Ge3Si (P63mc), (10-10) surface, 3.4 Å film, hydrogen-capped / DFT (PBEsol) / E_surf with the bulk solid and H₂ molecules as reference states: 0.252 J/m^2
Ba₂O₆PbTi (P4mm, No. 99), neutral native titanium interstitial (Tiᵢ), 30-atom cell / HSEsol / calculated maximum gap around the Fermi energy: 2.259 eV / calculated E_gap (HOMO-LUMO): 2.259 eV
Si (Ia-3), (110) surface, 7.0 Å film, hydrogen-capped / DFT (PBEsol) / CBM depth below vacuum: 3.66 eV
PdPt₃S₄Se₄ (P-1, No. 2) / DFT (PBEsol) / ΔH_f: -0.29 eV/atom
Ga4TeSe2S (P3m1), neutral Ga-on-Te antisite, 32-atom cell, from the pure elements / PBE+D3(BJ) (remark: doubtful) / energy of formation: 1.95 eV
ordered Sn₀.₅Ge₀.₅O₂ (P-42₁m, No. 113), (001) face, 12.2 Å film / PBE+D3(BJ) / CBM depth below vacuum: 5.88 eV
gamma-NOTa, (001) face, 12.8 Å film / rev-vdW-DF2 / valence band maximum below the vacuum level: 6.27 eV
wurtzite MgTe (P63mc), (10-10) surface, 7.9 Å film / PBEsol+D3 (remark: doubtful: it includes the strain energy of another functional's geometry) / surface energy σ: 0.43 J/m^2
As₄Be₃LaY (P-6m2, No. 187) / WC / DOS near E_F (about ±0.4 eV): 0.212 states/eV per atom / Voigt–Reuss–Hill shear modulus: 33.35 GPa / Young's modulus E in the Hill approximation: 86.37 GPa / elastic stiffness c11: 132.1 GPa / elastic stiffness c12: 58.81 GPa / elastic stiffness c13: 35.37 GPa
MgGeP₂ (magnesium germanium diphosphide) (I-42d, No. 122), (110) face, 4.1 Å film / DFT (PBE) / surface energy σ: 0.58 J/m^2
SSeW, neutral missing sulfur atom (V_S) in a sheet, 36-atom cell / DFT (PBEsol) (remark: doubtful) / valence band maximum below the vacuum level: 5.79 eV
CoOS (P3m1, No. 156), 2D form, 2 layers / rev-vdW-DF2 / nearest-neighbor distance averaged over all atoms: 2.023 Å / distance between the outermost atomic planes: 6.849 Å / mean interlayer spacing ⟨d⟩: 4.629 Å
Nb₆PbSi (Pm-3, No. 200) / DFT (PBEsol) / Voigt–Reuss–Hill shear modulus: 76.16 GPa / Young's modulus E in the Hill approximation: 200.6 GPa / maximum zone-centre vibrational frequency of the computational cell: 263.6 cm^-1 / Voigt-Reuss-Hill Poisson ratio ν_VRH: 0.317 / polycrystalline longitudinal elastic wave velocity v_l: 5.492 km s⁻¹ / polycrystalline shear wave velocity: 2.842 km s⁻¹
ordered InP₀.₅As₀.₅ (P-4m2, No. 115), neutral missing arsenic atom (V_As), 32-atom cell, from the pure elements / PET-OMAD-S (machine-learned potential) / energy of formation: 2.25 eV
Bi₂SSeTe (R3m, No. 160) / HSE06@PBE / calculated bandgap energy: 1.29 eV
CoFeMn (Fmm2, No. 42), (100) face, 5.5 Å film / DFT (PBEsol) / nearest-neighbor distance averaged over all atoms: 2.347 Å / film thickness t from the outermost nuclear positions: 4.500 Å / minimum interatomic distance: 2.304 Å